compound & case & theory & remark & result \\
\hline
amorphous In-Ga-Zn oxide (In:Ga:Zn = 1:3:2) & In atom (bonded to 5 O at 2.02 to 2.27 Å), defect-free, quenched sample 5 & HSE06 on r2SCAN geometries & such values missed their lab check, which had only other elements; a learned potential made the glass & ¹¹⁵In NMR quadrupolar coupling parameter C_Q -340 MHz \\
NMe3 adsorbed on diamond(100)-(2×1), with one H on each dimer atom & adsorbed without dissociation, 0.99/nm² & r2SCAN+rVV10 & - & adsorbate net charge from Bader analysis 0.00 e; adsorbate-induced shift of the vacuum level -0.22 eV \\